Task: estimate the r2SCAN result for the 193Ir Mössbauer effect in intermetallic Fe₃Ir (Immm).
Answer: quadrupole splitting (Ir) 0.49 mm/s, field gradient Vzz (Ir) 3.11 ×10²¹ V/m² and field gradient's asymmetry (Ir) 0.31